{"formula": "clean GaN (11-20) facet", "case": "neutral As atom on N's site, 1.14 nm² simulation cell", "xc": "r2SCAN+rVV10", "bond-averaged d(As–host) for As in the surface atomic layer [Å]": 2.41, "mean As–host bond length d_avg at a site in the second atomic layer [Å]": 2.29, "bond length averaged over all bonds from a third-atomic-layer As atom to the host lattice [Å]": 2.28, "mean length of the As atom's bonds to the host in the fourth atomic layer [Å]": 2.26, "d̄_As-host, fifth atomic layer [Å]": 2.25}